NaPrO2 (#141), N replacing O (N_O) / r2SCAN with HSE06 band edges (remark: further charges may be stable) / zero-phonon transition energy for electron capture by the q = 0 defect 2.50 eV / Franck–Condon shift for electron capture at charge 0 0.95 eV / mean phonon energy E_ph for capture of an electron by the 0 charge state 46 meV / lower bound on the electron–phonon coupling strength (Huang–Rhys S) for electron capture at defect charge 0 20.7 / configuration-coordinate crossing-point barrier for electron capture by the 0 charge state 0.64 eV / photoluminescence peak energy for radiative recombination of a conduction-band electron with the defect in charge state 0 1.55 eV
CaZnO2 (Pna21), interstitial O / r2SCAN with HSE06 band edges / zero-phonon line for hole capture in charge state -1 1.96 eV / Franck–Condon relaxation energy on hole trapping by the -1 charge state 1.38 eV